Simulation summary

Task: estimate the DFT-r2SCAN result for TaCoB₃ in Cmcm, No. 63.
Answer: ρ 10.52 g/cm3, atomisation energy per atom 6.80 eV per atom and DOS at the Fermi level 0.238 per eV per atom

Q: What does DFT-HSE06 give for GeSi₃₅C₃₆ in P3m1, No. 156?
A: The computed band gap is 2.35 eV.

Task: estimate the DFT-r2SCAN result for NiPd₂ in C222₁, No. 20.
Answer: ρ 10.89 g/cm3, energy above the convex hull of competing phases 54 meV per atom, atomisation energy per atom 4.25 eV per atom and DOS at the Fermi level 0.86 per eV per atom

Q: What does DFT-r2SCAN give for Ga₃BN₄ (11-1) in Cm, No. 8?
A: The γ_surf is 1.39 J m-2.